## HfMnAs [Pnma], (112) surface
DFT (r2SCAN) results
surface energy: 1.5 J m⁻²

## Ca3Pd6Sb5 [Pmmn, orthorhombic]
DFT (r2SCAN) results
calculated VBM–CBM gap: 0.0 eV